First-principles data

Formula, Space group, System, Method, Remark, Result
hexagonal SiO₂, P6₂22, uniaxial strain ∥ [11̄00]: +0.75%, PET-OMat-S (machine-learned potential), -, strain energy per atom 0.329 meV per atom; σ_uniaxial (tensile > 0) 0.987 GPa
HfTi2V3N6, C2/m, +2% uniaxial strain along [001], PET-OMAD-S (machine-learned potential), -, strain energy per atom 4.972 meV per atom; σ_uniaxial (tensile > 0) 8.146 GPa
CdZnTe2, P3m1, "+1% biaxial strain in the (0001) plane, other dimensions held", bond-order (force field), -, strain energy per atom 2.112 meV per atom; ⟨σ_∥⟩ (tension positive) 1.050 GPa
VSnSe₄, -, "nanosheet, in-plane ε_xx = ε_yy = +1.5%", PET-OMat-S (machine-learned potential), -, strain energy per atom 3.692 meV per atom; mean in-plane stress (σ_xx + σ_yy)/2 (negative in compression) 0.956 N/m
Ti4CN3, Cmmm, "+1.6% uniaxial strain along [001], other dimensions held", MACE-MPA-0 (machine-learned potential), -, strain energy per atom 3.946 meV per atom; σ_uniaxial (tensile > 0) 8.074 GPa
rock salt ZnO, -, "(001)-plane biaxial strain: +1.6%, cell clamped out of plane", PET-OMat-S (machine-learned potential), -, strain energy per atom 5.321 meV per atom; ⟨σ_∥⟩ (tension positive) 5.036 GPa
V2W3C2N3, Pm, "+3% biaxial strain in the (001) plane, other dimensions held", LDA, doubtful, strain energy per atom 50.36 meV per atom
wurtzite GaAs, P6₃mc, shear strain of +2.25% between the [112̄0] and [11̄00] directions, r2SCAN, -, strain energy per atom 1.690 meV per atom; stress in shear 1.071 GPa
tetragonal CoNiCu, I4mm, biaxially strained by +2% in the (100) plane, PET-OMat-S (machine-learned potential), -, strain energy per atom 8.884 meV per atom; ⟨σ_∥⟩ (tension positive) 6.255 GPa
tetragonal Fe₃C₂, I4/mmm, biaxially strained by +0.5% in the (001) plane, MACE-MPA-0 (machine-learned potential), -, strain energy per atom 0.493 meV per atom; ⟨σ_∥⟩ (tension positive) 1.660 GPa
orthorhombic WPt, Pmma, biaxially strained by -3% in the (100) plane, EAM (force field), -, strain energy per atom 29.94 meV per atom; ⟨σ_∥⟩ (tension positive) -10.37 GPa
orthorhombic ordered Si₀.₅Ge₀.₅, Imm2, "(010)-plane biaxial strain: +1%, cell clamped out of plane", Tersoff (force field), -, strain energy per atom 2.783 meV per atom; ⟨σ_∥⟩ (tension positive) 2.050 GPa
monoclinic TiPt₂CoSi₄, Pm, uniaxial strain ∥ [010]: -0.75%, MACE-MPA-0 (machine-learned potential), -, strain energy per atom 0.193 meV per atom; σ_uniaxial (tensile > 0) -0.578 GPa
Mg3GaAlO6, R3m, +1% uniaxial strain along [0001], PBE, -, strain energy per atom 0.711 meV per atom; σ_uniaxial (tensile > 0) 2.038 GPa
hexagonal Ba₂Ag₂PBi, P6̄m2, "(112̄0)-plane biaxial strain: +1.5%, cell clamped out of plane", PET-MAD-S 1.6 (machine-learned potential), -, strain energy per atom 3.591 meV per atom; ⟨σ_∥⟩ (tension positive) 1.266 GPa
monoclinic ordered GeS₀.₅Te₀.₅, Pm, "(001)-plane biaxial strain: +1.6%, cell clamped out of plane", PET-OMat-S (machine-learned potential), -, strain energy per atom 3.016 meV per atom; ⟨σ_∥⟩ (tension positive) 1.075 GPa